Simulation summary

We ran PBEsol on a random distribution of Si on the W sublattice of W2N (I4_1/amd) (3.1 per 100 lattice sites, or 5% of the W sites) (remark: many defects may have changed form on relaxing) and found that its root-mean-square displacement of the atoms from their lattice sites is 0.16 Å and its largest principal strain against the perfect crystal at equal volume (in any cell, uncertain by up to 2 points) is 1.1 %. When Rh_3 supported on hydroxylated α-Al2O3 (0001) with 15.3 bridging OH/nm² (lowest heaped or upright form) is calculated with r²SCAN+rVV10, the shortest Rh-Rh distance within the cluster is 2.34 Å, the shortest distance to a surface H atom is 2.19 Å, the net Bader charge on the cluster is 0.00 e, the net Hirshfeld spin moment on the cluster is 4.9 μB and the adhesion energy against the free cluster frozen in this shape (positive if bound) is 2.00 eV. We ran r²SCAN+rVV10 on rescaled rev-vdW-DF2 geometries on Mo in place of one Cu atom 3.6 Å below the Cu(100) surface (remark: the same calculation in rev-vdW-DF2 missed its lab check on pure metals) and found that its substitution energy (Mo taken from solid Mo, Cu returned to solid Cu) is 1.98 eV and its segregation energy (from the like site 5.4 Å deep, negative if this site is favored) is 0.12 eV. We ran r²SCAN-D4//PBE0-D3(BJ) on the gas-phase reaction CuF → Cu + F and found that its reaction enthalpy at 298 K is 413.3 kJ/mol. We ran a collision-limit estimate on r²SCAN-D4//PBE0-D3(BJ) on the gas-phase reaction Sc(thd)3 → Sc(thd)2 + thd (thd: 2,2,6,6-tetramethyl-3,5-heptanedionato) (remark: not checked against measurements; the functionals disagree widely) and found that its log10 of an upper bound on the high-pressure rate constant in s⁻¹ (200 °C) is -27.8, its log10 of an upper bound on the high-pressure rate constant in s⁻¹ (300 °C) is -19.1 and its log10 of an upper bound on the high-pressure rate constant in s⁻¹ (400 °C) is -13.0. When a slab model of the monoclinic Hf0.5Zr0.5O2 (111) surface (P21/c, free-standing, 3 cation layers) (Hf and Zr in alternate planes, bare) is calculated with HSE06 on r²SCAN+rVV10 geometries (remark: this method missed its lab check; the k-mesh can miss a band edge), the ionisation energy (from the bulk band edge, mean of both faces) is 7.98 eV. We ran HSE06-D3//r²SCAN+rVV10 on hexafluoroacetylacetone (enol) adsorbed on bare rutile SnO2(110) (coverage 0.78 per nm², reacted: split into C5HO2F6 (on Sn) and H (on O), 1 O-H bond opened) (remark: not checked against measurements; depends on the slab's thickness; other products may be lower) and found that its reactive adsorption energy from the gas (negative if exothermic) is -3.05 eV. When *RuHCl(CO)3 → *RuCl(CO)3 + *H on RuAl(100) (Al-terminated) is calculated with optB88-vdW//rev-vdW-DF2 (remark: the same calculation in rev-vdW-DF2 missed its lab check; the barrier may be too low, as DFT didn't follow the whole path), the activation barrier from the adsorbed reactant is 0.58 eV. When Ru2Si (Pnma) (r2SCAN structure, axes b < a < c) is calculated with LAK, the mean Fermi velocity is 3.40 ×10⁵ m/s. We ran r2SCAN on non-polar orthorhombic (Pbcn) HfO2 with uncompensated vacancies on 6.25% of the O sites (stress-free, Hf32O60 cell) (remark: not checked against measurements) and found that its energy relative to the polar Pca21 phase is 63.6 meV per formula unit. We ran harmonic transition-state theory on RPBE//rev-vdW-DF2 on the reaction Co(iPr-dad)* → Co* + iPr-dad* on Al/Co-terminated CoAl(110) (iPr-dad: 1,4-diisopropyl-1,4-diazabutadiene) (remark: may include the slab's own magnetism; the program warned about an electronic state; DFT didn't follow the whole path) and found that its log10 of the backward rate constant in s⁻¹ (300 °C, per site at unit coverages) is 0.6. When an O atom (bonded to 1 In and 3 Zn at 1.98 to 2.09 Å) in amorphous multicomponent oxide with In, Ga and Zn cations in a mole ratio of 5:1:6 (defect-free, quenched sample 3) is calculated with HSE06 on r²SCAN geometries (remark: such values missed their lab check; a learned potential made the glass; the sign means little, as η is near 1), the quadrupole coupling C_Q of ¹⁷O is -2.46 MHz.